Crystal; Space group; Case; Functional; Calculated smallest direct gap [eV]
Sc2O2Se; P-3m1, trigonal; -1% [0001] uniaxial strain; LDA; 2.090
Pt2TiS3Se3; Cm, monoclinic; (001) plane strained biaxially by -2.25%; HSE06+D3(BJ); 1.144
AgInSe2O8; C2/m; -; r2SCAN0; 4.056
Pb4MgS5; R3m, rhombohedral; -; PBEsol; 1.172
NiHgF6; R-3; -; B3LYP+SOC; 3.501
ordered Cd0.25Zn0.75Te; P-4m2, tetragonal; (001) plane strained biaxially by +1.6%; PBEsol; 0.952
HfZr2SnO8; P-42m; -; rev-vdW-DF2; 3.933
WSr2CO6; P-1, triclinic; -; PBEsol; 1.410
MgCd5Te6; C222; +1.5% shear strain between [010] and [001]; AM05; 1.036
chalcopyrite CdSiSb2; -; -; LDA; 0.316
SnGeSeTe; P21/m; +2% uniaxial strain along [010]; rVV10; 0.490
Cd2AgInS4; Cm; -; SCAN0; 2.060